First-principles data

CoNi2 (I41/amd) / r²SCAN / mean Bader charge (Co): 0.18 e / mean Bader charge (Ni): -0.09 e
NaCrF4 (P21/c) / r2SCAN+U / energy above hull: 10 meV/atom / density: 3.36 g/cm³
Sc4TiNi5 (P4/mmm, #123) / r²SCAN / bulk modulus: 125 GPa
KCo2ScCl8 (C2/m, #12) / r2SCAN+U+rVV10 / energy above hull: 77 meV/atom / density: 2.57 g/cm³